First-principles data

Crystal  Space group  Case  Functional  Work function [eV]  expt.
Sc3SiS2  Immm  (011) facet, terminated by S over Sc and S  r2SCAN meta-GGA  4.4  -
Y5Al3C4  P4/mbm  (210) facet, terminated by Y over Y and YAlC2  r2SCAN meta-GGA  2.9  -
Cu2ZnSnS4  I-42m  (110) facet, terminated by ZnSnS2 over Cu2S2  r2SCAN meta-GGA  5.4  Cu2ZnSnS4 (I-4): work function = 4.68 eV (single crystal, slight residual surface contamination, XPS)
Y2Ru3Ir  P63/mmc  (0001) surface, ending in Ir over Y  r2SCAN meta-GGA  3.1  -
Y8GeP3S4  R-3m  (10-11) facet, terminated by a half-occupied layer of Y over GePS2  r2SCAN meta-GGA  2.5  -
DyPdIn  P-62m  (11-20) facet, terminated by In over 2 Dy  r2SCAN meta-GGA  3.4  -
Mn2Ge  P6_3/mmc  (0001) facet, terminated by a half-occupied layer of Mn over MnGe and Mn  r2SCAN meta-GGA  3.8  -
CrNiAs2  Pnnm  (110) facet, terminated by As over 2 Cr  r2SCAN meta-GGA  4.4  -
CaMgPt2Si2  P-3m1  (10-10) facet, terminated by a half-occupied layer of CaMg over PtSi  r2SCAN meta-GGA  3.3  -
Zr6NiGa2  P-62m  (11-20) facet, terminated by 2 Zr over NiGa2  r2SCAN meta-GGA  3.5  -
InAl3N4  Cm  (001) surface, ending in In over N  r2SCAN meta-GGA  4.3  -
NbV2S  Cmcm  (001) facet, terminated by V over V  r2SCAN meta-GGA  4.0  -
HfZrMnRh  P4mm  (100) facet, terminated by HfZr over MnRh  r2SCAN meta-GGA  4.1  -
Pd5Ga3  Pbam  (010) facet, terminated by a half-occupied layer of Ga over Pd  r2SCAN meta-GGA  4.6  -
Nb4FeP  P4/mcc  (001) surface, ending in 4 Nb over FeP  r2SCAN meta-GGA  4.2  -
FeB-type TiB  -  (101) facet, terminated by Ti over Ti and B  r2SCAN meta-GGA  3.1  -
FeNi2Rh  P4/mmm  (100) facet, terminated by FeNi over NiRh  r2SCAN meta-GGA  4.6  -
SrIr4B4  P4_2/n  (100) facet, terminated by a half-occupied layer of Sr over Ir  r2SCAN meta-GGA  3.1  -
Mn4Co3  R-3  (3-2-12) surface, ending in Mn4Co3 over Mn4Co3  r2SCAN meta-GGA  4.5  -
La3Si2  P4/mbm  (001) facet, terminated by a half-occupied layer of La over LaSi2  r2SCAN meta-GGA  2.4  -
TiW7  P4/mmm  (101) facet, terminated by a half-occupied layer of TiW over 2 W  r2SCAN meta-GGA  4.0  -
WNi6Ga  P4/mmm  (001) facet, terminated by NiGa over 2 Ni  r2SCAN meta-GGA  4.7  -
Cu2MnIn  Fm-3m  (111) facet, terminated by a half-occupied layer of Mn over Cu  r2SCAN meta-GGA  3.9  -
Ti4NiC2  Cmcm  (010) facet, terminated by a half-occupied layer of Ti over Ti  r2SCAN meta-GGA  3.2  -
Zn2InGa2  I4/mmm  (101) facet, terminated by Ga over Zn  r2SCAN meta-GGA  4.5  -
Sr3Mn2WO9  P-3m1  (10-10) surface, ending in half a plane of O over SrMnO, 2 O and SrWO  r2SCAN meta-GGA  4.0  -
CaHfPt2  P4/mmm  (100) surface, ending in half a plane of Pt over CaHf  r2SCAN meta-GGA  4.2  -
Zr3Cu4Si2  P-62m  (10-10) facet, terminated by ZrCu2 over Cu  r2SCAN meta-GGA  3.5  -
Y3Zr3CuTe2  P-62m  (0001) surface, ending in Zr3Te2 over Y3Cu  r2SCAN meta-GGA  3.6  -
Mg5Pt4Au  P4/mmm  (001) facet, terminated by Au over Mg  r2SCAN meta-GGA  4.6  -
Nb5B6  Cmmm  (021) surface, ending in half a plane of Nb over B  r2SCAN meta-GGA  4.6  -
HfFe2Si2  Pbcm  (100) facet, terminated by Si over Fe  r2SCAN meta-GGA  5.2  -